Calculated properties

[LDA+U+SOC] Ni2LiNaO4 [#2]: largest on-site spin moment = 1.013 μB, maximum absolute m_orb over all atomic sites = 0.110 μB
[PBEsol+D3(BJ)+U] EuMg2As2 [#164], -1% biaxial strain parallel to (0001): largest on-site spin moment = 6.732 μB, strain energy per atom = 1.950 meV/atom, mean biaxial stress (tension positive) = -1.336 GPa
[DFT-HSE06] chromium(III) sulfide [#167]: largest on-site spin moment = 3.073 μB [measured: Cr2S3 (β, R-3): ordered moment 1.36 μB (for Cr, 4.2 K, Cr II site)]
[TPSSh] KLa2FeO6 [R-3]: largest on-site spin moment = 2.542 μB
[AM05] IrLa6O12 [#148], +0.8% strain applied along the [0001] axis: largest on-site spin moment = 1.523 μB
[LC-ωPBE] FeEu2H6 [#225], +0.5% biaxial strain parallel to (001): largest on-site spin moment = 6.859 μB, strain energy per atom = 0.208 meV/atom, mean biaxial stress (tension positive) = 0.736 GPa
[OFR2] NiMgO2 [#141], -1% biaxial strain parallel to (001) (remark: not the ground state): largest on-site spin moment = 1.616 μB
[DFT (LDA)] RuLu2LiO6 [#14]: largest on-site spin moment = 1.847 μB